Simulation summary

| Compound | Space group | experimental value | Functional | Result |
|---|---|---|---|---|
| monoclinic TlPuTeO6 | C2/m | - | r2SCAN shifted to the HSE06 gap | refractive index n for 589 nm light polarised at 18° to the c axis 2.07; refractive index at 589 nm in a direction 52° from the a axis 2.14; refractive index n along [010] at λ = 589 nm 2.41 |
| Mg3In | Pmmm | - | r2SCAN | abs. cross section per particle volume (small sphere in water, 400–700 nm) 5.6 μm²/μm³; abs. cross section per particle volume (small sphere in water, 700–1350 nm) 1.8 μm²/μm³ |
| trigonal BaCePt2As2 | P-3m1 | - | r2SCAN | average QTAIM charge of Ba 1.34 e; average QTAIM charge of Ce 1.72 e; average QTAIM charge of Pt -0.94 e; average QTAIM charge of As -0.59 e |
| MnCoAlSi | Pmmm | - | r2SCAN | imaginary dielectric function ε2 (interband only) at 3 eV 12; imaginary dielectric function ε2 (interband only) at 5 eV 7.1 |
| triclinic CAs2O5 | P1 | - | r2SCAN+rVV10 shifted to the HSE06 gap | refractive index in the long-wavelength limit 1.82; electronic dielectric constant 3.31; refractive index n (λ = 589 nm) 1.85; long-wavelength refractive-index anisotropy 0.156; Δn(589 nm) 0.166; Abbe number Vd 36 |
| tetragonal TaMnPt14 | P4/mmm | - | r2SCAN | tantalum electric field gradient (Vzz) -5.40 ×10²¹ V/m²; EFG asymmetry parameter η at the Ta site 0.00; Ta quadrupolar coupling magnitude 414 MHz; highest zero-field quadrupole resonance frequency of the Ta nuclei 88.7 MHz; manganese electric field gradient (Vzz) -0.48 ×10²¹ V/m²; EFG asymmetry parameter η at the Mn site 0.00 |
| tetragonal Y3Pd5Cu2 | P4/mbm | - | r2SCAN | plasma frequency ωp 3.43 eV; rms Fermi velocity ⟨v_F²⟩^(1/2) 4.47 ×10⁵ m/s; bulk resistivity × electron mean free path 19.7 ×10⁻¹⁶ Ω m²; minimum plasma energy ħω_p 2.73 eV; Drude plasma energy (maximum over directions) 4.52 eV; best-axis ρλ 11.8 ×10⁻¹⁶ Ω m² |
| orthorhombic GeV2O4F2 | Pnma | - | r2SCAN+U | electron effective mass along c 8.9 m_e; electron effective mass along a 23 m_e; me*[010] 25 m_e |
| triclinic K3RhO4 | P-1 | - | r2SCAN shifted to the HSE06 gap | refractive index in the long-wavelength limit 1.98; electronic dielectric constant 3.90; refractive index n (λ = 589 nm) 2.16; long-wavelength refractive-index anisotropy 0.188; Δn(589 nm) 0.355; E_onset (direct absorption, α = 1/μm) 2.40 eV |
| Mg3Pd2Cu | Cmmm | - | r2SCAN | calculated band-gap energy 0.00 eV |
| rhombohedral Ba8Bi3AsBr4 | R-3m | - | r2SCAN+rVV10 | As 4s PDOS per atom integrated over occupied states 1.8; DOS-weighted average of E − E_VBM over occupied As 4s states -8.69 eV; As 4p PDOS per atom integrated over occupied states 5.0; DOS-weighted average of E − E_VBM over occupied As 4p states -0.75 eV; Br 4p PDOS per atom integrated over occupied states 5.8; DOS-weighted average of E − E_VBM over occupied Br 4p states -4.54 eV |
| FeRu3Si2 | P4/mmm | - | r2SCAN | calculated band-gap energy 0.00 eV |
| Ba6Rh5O15 | R32 | - | r2SCAN | mean Bader atomic volume of barium 23.1 Å3; mean Bader atomic volume of rhodium 11.7 Å3; mean Bader atomic volume of oxygen 13.0 Å3 |
| rhombohedral Y2NiRu3 | R-3m | - | r2SCAN | unscreened Drude plasma energy 3.49 eV; smallest principal value of unscreened ħω_p 1.75 eV; energy of the lowest plasmon mode 10.27 eV; plasmonic figure of merit −ε′/ε″ at 633 nm 0.39; solar absorptivity of the opaque material 32 %; visible transmittance T_vis at a film thickness of 10 nm 15 % |
| tetragonal Pd5Bi4 | I4/m | - | r2SCAN | width of the energy range where the principal components of Re ε differ in sign 0.00 eV; average interband contribution to Im(ε) in the 800–2500 nm range 54 |
| rhombohedral Cs2Rb2HgP2 | R-3m | - | r2SCAN+rVV10 | VB1–VB2 splitting 0.17 eV |
| orthorhombic gallium bismuthide | Cmcm | - | r2SCAN+rVV10 | reflectance at a wavelength of 450 nm 84 %; reflectance at a wavelength of 550 nm 86 %; reflectance at a wavelength of 633 nm 87 %; reflectance at a wavelength of 650 nm 87 % |
| orthorhombic Cd3PCl3 | Pnma | Cd3PCl3 (phase not stated): optical gap 2.7 eV (UV-visible absorption) | HSE06 | calculated direct band gap 2.87 eV; calculated band gap with SOC 2.84 eV |
| monoclinic Ag2HgSnTeSe3 | Cm | - | r2SCAN+rVV10 | average QTAIM charge of Ag 0.28 e; average QTAIM charge of Hg 0.36 e; average QTAIM charge of Sn 1.15 e; average QTAIM charge of Te -0.27 e; average QTAIM charge of Se -0.60 e |
| trigonal MgTa3Fe8 | P3m1 | - | r2SCAN | magnetic moment per atom 1.28 μB/atom |
| Mg4Rh5Ge | P4/mmm | - | r2SCAN | average QTAIM charge of Mg 1.59 e; average QTAIM charge of Rh -1.36 e; average QTAIM charge of Ge 0.46 e |
| YFeAl3 | Pnma | - | r2SCAN | shear modulus 62.3 GPa; elastic modulus 151 GPa; Poisson's ratio ν 0.21; density ρ 4.19 g/cm^3; bulk modulus 87.7 GPa; universal anisotropic index 0.23 |
| Zr3IrZn2 | P-3m1 | - | r2SCAN | Zr 4d PDOS per atom integrated over occupied states 3.3; EF-referenced center of mass of the occupied Zr 4d partial DOS -2.49 eV; Ir 5d PDOS per atom integrated over occupied states 7.9; EF-referenced center of mass of the occupied Ir 5d partial DOS -3.57 eV; Zn 3d PDOS per atom integrated over occupied states 9.9; EF-referenced center of mass of the occupied Zn 3d partial DOS -7.77 eV |
| orthorhombic TiPd3Al | Cmcm | - | r2SCAN | imaginary dielectric function ε2 (interband only) at 0.5 eV 63; imaginary dielectric function ε2 (interband only) at 0.75 eV 39; imaginary dielectric function ε2 (interband only) at 1 eV 25; imaginary dielectric function ε2 (interband only) at 1.25 eV 19; imaginary dielectric function ε2 (interband only) at 1.5 eV 20; imaginary dielectric function ε2 (interband only) at 2 eV 18 |